Compound & Space group & Case & Functional & Remark & Result \\
\hline
Ti3SrBa2O9 & Cmmm, No. 65 & +2.4% strain applied along the [100] axis & MACE-MPA-0 (machine-learned potential) & - & energy relative to the unstrained structure 5.940 meV per atom; σ_uniaxial (tensile > 0) 6.088 GPa \\
InAlPSb & Pmm2 & - & GW (G0W0 from PBE) & - & theoretical E_g 0.73 eV \\
anatase titanium dioxide & I41/amd, No. 141 & (110) plane strained biaxially by -1% & GFN1-xTB (tight binding) & - & lowest optical-branch frequency at the BZ center (negative for an imaginary mode) -64.47 cm-1 \\
ZnK4P2 & C2221, No. 20 & (001) plane strained biaxially by +3% & DFT (r2SCAN) & - & average electron effective mass 0.27 m_e \\
In5GaSb6 & Pm & - & DFT-PBEsol & - & average volume per atom 33.7 A^3/atom \\
VMoS4 & P-6m2, No. 187 & - & PBE+D3(BJ) & - & length of lattice vector a 3.143 Å; c-axis length 11.82 Å; theoretical density 4.518 g/cm^3; mean nearest-neighbour (NN) spacing 2.369 Å; smallest first-neighbour distance of vanadium 2.342 Å; longest V–X distance (X = first-shell neighbor) 2.342 Å \\
NaGeNO & Pca21 & +1.5% shear strain between [001] and [010] & DFT-PBE & - & average electron effective mass 0.33 m_e \\
ZrHf3O8 & Pmm2, No. 25 & - & r2SCAN+rVV10 & doubtful: the result may have an error that comes from the set-up or the analysis & average electron effective mass 1.04 m_e \\